Computed values

We ran HSE06 hybrid DFT on a Cu interstitial defect in α-Al$_{2}$O$_{3}$ (charge +2, spin 1/2, about Ci symmetry) and found that its net spin on all the Al atoms is 0.00 electrons, its net spin on all the Cu atoms is 0.70 electrons and its net spin on all the O atoms is 0.30 electrons.